{"formula": "the reaction Ru(C6H6)(tmm)(g) + 4 O2(g) → Ru(s) + C6H6(g) + 4 CO2(g) + 3 H2(g)", "case": "tmm: trimethylenemethane", "xc": "rev-vdW-DF2", "remark": "this method missed its lab check, putting depositions too far uphill", "electronic reaction energy [eV]": -17.36, "reaction free energy with each gas at 1 bar (200 °C) [eV]": -19.43, "reaction free energy with each gas at 1 bar (300 °C) [eV]": -19.77, "reaction free energy with each gas at 1 bar (400 °C) [eV]": -20.13}
{"formula": "gaseous TiCl(NH2)3", "case": "name: triamidochlorotitanium", "xc": "ωB97M-V without VV10//ωB97X-D3(BJ)", "dipole moment [D]": 2.89}
{"formula": "amorphous In-Ga-Zn-O (In:Ga:Zn = 2:2:1)", "case": "O atom (bonded to 2 Ga and 1 Zn; 3.85 Å from the defect) at interstitial H (charge -1; as H on metal; nearest metals In at 1.9 Å, In at 2.0 Å, Ga at 2.6 Å, Ga at 3.1 Å and In at 3.1 Å)", "xc": "r²SCAN", "remark": "not checked against measurements; a learned potential made the glass; usually not the lowest form at this charge; without the cell's charged background, about 0.2 eV higher per unit of positive charge; with the core hole its sign may differ", "initial-state O 1s binding-energy shift (relative to its element's mean in the defect-free film) [eV]": 0.26, "initial-state O 1s binding-energy shift (relative to the same atom without the defect) [eV]": -0.02}
{"formula": "OH-terminated amorphous Ta2O5 (4.7 OH nm⁻²)", "case": "tricarbonyl(trimethylenemethane)ruthenium adsorbed on a full inhibitor layer of butanethiol (bound by BuSH + OH* → C4H9S* + H2O; 3.1 per nm²), less one molecule per cell,, 1.27 nm² cell, gas at 10 Pa", "xc": "transition-state theory on HSE06-D3(BJ)//r²SCAN+rVV10", "remark": "not checked against measurements; one patch of a glass that a learned potential made; the slab has a lower form; with estimated vibrations", "log10 of the equilibrium fractional coverage by the intact molecule, ignoring reactions (250 °C)": -3.9}
{"formula": "freestanding (10-10)-oriented film of wurtzite GaN (P63mc, 6 cation layers thick)", "case": "2×1 cell, with 5 H2O taken up on each face per 33 Å² cell", "xc": "LDA on r²SCAN+rVV10 geometries", "remark": "not checked against measurements", "energy relative to the bulk wurtzite (P63mc) phase and free H2O at 0 K [meV per cation]": -367.6}
{"formula": "c-Si", "case": "O-Sb pair (O_i–Sb_Si), charge +1, C1 but nearly Cs symmetry, local vibrational mode: the highest of 2, an asymmetric Si-O-Si stretch", "xc": "r²SCAN", "isotope shift of the harmonic wavenumber (¹⁸O in place of ¹⁶O at the defect's O) [cm-1]": -53.3}
{"formula": "pristine Al(111)", "case": "N atom (bonded to 2 C and Hf, and to Al of the surface; one of 2 alike) of intact adsorbed Hf(NMe2)4, coverage 0.91 per nm²", "xc": "r²SCAN+rVV10", "shortest bond length N-C [Å]": 1.47, "longest bond length N-C [Å]": 1.48, "bond length N-Hf [Å]": 2.35, "bond length N-Al (to the surface) [Å]": 1.98, "height above the adsorbate-free surface's top heavy atom [Å]": 2.5}
{"formula": "clean InP(110)", "case": "reaction SiH4(g) → SiH3* + H* (dissociative adsorption; SiH3 goes to the P atom and H to the In atom) at two top atoms that surface each other across a trough (bare In and bare P), 1.47 nm² cell", "xc": "transition-state theory on RPBE//r²SCAN+rVV10", "remark": "r2SCAN+rVV10 missed its lab check on barriers", "log10 of the rate of crossing the barrier in s⁻¹ (from the gas at 1 Torr, per free site, 400 °C)": -4.2, "log10 of the rate of crossing the barrier in s⁻¹ (from the gas at 1 Torr, per free site, 550 °C)": -3.0, "log10 of the rate of crossing the barrier in s⁻¹ (from the gas at 1 Torr, per free site, 700 °C)": -2.1}
{"formula": "low-cristobalite SiO2 (101) facet terminated by single silanols at 4.9/nm²", "case": "C atom (in C4H8O; bonded to 2 H and 2 C; one of 2 alike) of reacted butanal (turned into C4H9O2 (with OH from the slab, on Si)), coverage 0.61 per nm²", "xc": "r²SCAN ΔSCF on r²SCAN+rVV10 geometries", "remark": "its lab check passed, but had no case like this; other products may be lower", "core-level C 1s binding energy (from the vacuum level of the adsorbate-free surface, calibrated to one measured line) [eV]": 290.14}
{"formula": "WF4 adsorbed on W(110)", "xc": "RPBE//rev-vdW-DF2", "remark": "the same calculation in rev-vdW-DF2 missed its lab check on binding energies", "harmonic free energy of adsorption at 10 Pa (200 °C) [eV]": -1.83, "harmonic free energy of adsorption at 10 Pa (300 °C) [eV]": -1.55, "harmonic free energy of adsorption at 10 Pa (400 °C) [eV]": -1.28}
{"formula": "1.0×10²¹ cm⁻³ Sb-doped SiC (polytype 4H, P63mc, C-site dopant fraction 2.08%)", "case": "periodic array of neutral dopants, site beside 4 Si (hexagonal), at the undoped r2SCAN lattice, site symmetry 3m, no spin-orbit coupling", "xc": "LAK on r²SCAN geometries", "remark": "the same calculation in HSE06 missed its lab check; another form is close in energy, and other methods may prefer it", "computed change in the band gap (undoped host with as many electrons in jellium) [eV]": -0.025, "optical effective mass (undoped host with as many electrons in jellium) [m_e]": 0.441, "unscreened plasma energy (undoped host with as many electrons in jellium) [eV]": 1.77}
{"formula": "excess chlorine atom in a-WSi2", "case": "in one cell, at the most stable site, with nearby atoms W 2.38, W 2.45, Si 2.92 Å away, without zero-point energy", "xc": "r²SCAN", "remark": "not checked against measurements; a site's energy may be too low, if the glass itself settled; a most stable site has a host atom moved to another place, and a lower one may have been missed; a learned potential made the glass", "solution energy at the most stable site (per atom, from Cl2 gas) [eV]": 0.81}
{"formula": "ZrO2:C (3.12 cat%) in the monoclinic P21/c phase", "case": "stress-free, one quasi-random Zr31CO64 cell", "xc": "r²SCAN+rVV10", "mean static permittivity (at fixed strain)": 18.9, "lowest principal static permittivity (at fixed strain)": 16.1, "middle principal static permittivity (at fixed strain)": 19.9, "highest principal static permittivity (at fixed strain)": 20.8}
{"formula": "loss of one I atom from adsorbed SiI3 to the surface, forming SiI2* and I*, on Si-terminated Mo3Si(110)", "xc": "optB88-vdW//rev-vdW-DF2", "remark": "the same calculation in rev-vdW-DF2 missed its lab check", "activation barrier from the adsorbed reactant [eV]": 0.17}
{"formula": "Pca2₁ Hf0.5Zr0.5O2 with 3.12% Al on cation sites and 1.56% F on anion sites", "case": "stress-free, one quasi-random Zr16Hf15AlO63F cell, single domain, axis 1 the long one and 3 along the polarization as counted from fluorite", "xc": "LDA", "remark": "not checked against measurements", "elastic constant C44 [GPa]": 88, "elastic constant C55 [GPa]": 91, "elastic constant C66 [GPa]": 129}
{"formula": "a-HfO2 with 6.7 F/nm²", "case": "reaction Hf(NMe2)3* + F* + Ga(NMe2)3(g) → Hf(NMe2)4* + GaF(NMe2)2(g) at a top Hf atom (originally bonded to 5 F and 1 O), 1.19 nm² cell", "xc": "HSE06-D3(BJ)//r²SCAN+rVV10", "remark": "not checked against measurements; a state may be metastable; one patch of a glass that a learned potential made; the surface is metastable, as it has a lower form", "reaction energy of the ligand's uptake [eV]": 1.56}
{"formula": "a-InGaZnO4", "case": "In atom (neighbours O at 2.10, 2.11, 2.24 and 2.42 Å; nearest metal Zn at 2.99 Å; 2.18 Å from the defect) with the most spin in its sphere at an O vacancy (charge +1; the missing O was bonded to 2 In, 1 Ga and 1 Zn; nearest metals Zn at 2.2 Å, In at 2.2 Å, In at 2.4 Å, Ga at 2.8 Å and Zn at 3.2 Å)", "xc": "LAK on r²SCAN geometries", "remark": "a learned potential made the glass; it may ionize in a larger cell; this form is never the stable one in HSE06", "net s spin on the atom (in its PAW sphere) [electrons]": 0.108, "net p spin on the atom (in its PAW sphere) [electrons]": 0.059, "net d spin on the atom (in its PAW sphere) [electrons]": 0.005}
{"formula": "Rh deposition on the Rh(211) surface by thermal ALD with CpRh(ethylene)2/O2/H2 cycles", "case": "doses: 10 Pa for 2 s then 100 Pa for 10 s then 100 Pa for 10 s, with 5 s purges", "xc": "a mean-field microkinetic model on rev-vdW-DF2 (worse than guessing on published processes)", "remark": "this model missed its lab check; every site acts as a step edge in the model; the precursor already loosens a ligand as it lands; the model has no sink for the precursor's carbon, so any that stays limits growth; saturation is unsure, as dense layers rebuild the surface; the precursor may go on decomposing, so the real window may end far lower; the film may be impure", "lowest temperature of the ALD window (scanned from 50 to 400 °C) [°C]": 125}
{"formula": "bixbyite In2O3", "case": "In monovacancy, charge -2, spin 1/2, on the In site with 6 O at a mean 2.19 Å, about C1 symmetry, nucleus: In with 6 O at 2.15 to 2.20 Å, 2.2 Å from the atom with the most spin", "xc": "r²SCAN on HSE06 geometries", "remark": "this charge is never the stable one; the isotropic part lacks core polarization", "isotropic ¹¹⁵In hyperfine coupling a [MHz]": -171, "axial ¹¹⁵In hyperfine coupling b (A∥ = a + 2b) [MHz]": -0.56}
{"formula": "Ge(001)-2x1:H", "case": "reaction SiCl2(g) + H* → SiHCl2* (insertion in a surface bond) at a surface Ge atom, 2.56 nm² cell", "xc": "r²SCAN+rVV10", "remark": "not checked against measurements", "adsorption energy before reaction (negative if bound) [eV]": -0.73, "reaction energy (from the separated reactants to the product) [eV]": -2.20}
{"formula": "HfO2 (polar orthorhombic, No. 29) doped with Lu and Ta on 6.25% and 6.25% of the cation sites respectively", "case": "stress-free, one quasi-random Hf28Lu2Ta2O64 cell, uniform polarization reversal with oxygen crossing the cation planes, through Pbcm", "xc": "HSE06 on r²SCAN+rVV10 geometries", "remark": "not checked against measurements", "switching barrier [meV per formula unit]": 193.4}
{"formula": "borophosphosilicate glass with three B and two P to 14 Si (modelled as Si28B6P4O75)", "case": "reaction B-O + H2O → B-OH + H-O of one molecule with one B-O bond, at one 1.37 Å bond picked as typical, with the attacked B bonded to 3 O, and the leaving O to 1 B and 1 Si at an angle of 138° to the bond", "xc": "r²SCAN+rVV10", "remark": "this method missed its lab check on reaction energies; the glass is a bond-switching model", "free energy of reaction (each gas at 1 bar, 25 °C) [eV]": 0.27, "free energy of reaction (each gas at 1 bar, 400 °C) [eV]": 0.86, "free energy of reaction (each gas at 1 bar, 900 °C) [eV]": 1.60}
{"formula": "5-layer stack of BN in Ab Ca Bc Cb Ba stacking", "case": "sites lettered from the bottom, anions in capitals", "xc": "r²SCAN+rVV10", "remark": "not checked against measurements", "mean electrostatic potential at layer 5's atoms minus layer 4's (from the bottom) [mV]": 91.1, "electron transfer upward from layer 4 to layer 5 [×10¹² cm⁻²]": -2.97}
{"formula": "wurtzite BeO", "sg": "P63mc", "case": "B on O's site", "xc": "DD-RSH-CAM", "remark": "this charge state isn't settled", "distance from the B atom to its nearest neighbour, Be (charge -1) [Å]": 1.77, "displacement of the B atom from the lattice site (charge -1) [Å]": 0.01, "distance from the B atom to its nearest neighbour, Be (charge -2) [Å]": 1.74, "displacement of the B atom from the lattice site (charge -2) [Å]": 0.07, "distance from the B atom to its nearest neighbour, Be (charge -3) [Å]": 1.70, "displacement of the B atom from the lattice site (charge -3) [Å]": 0.22}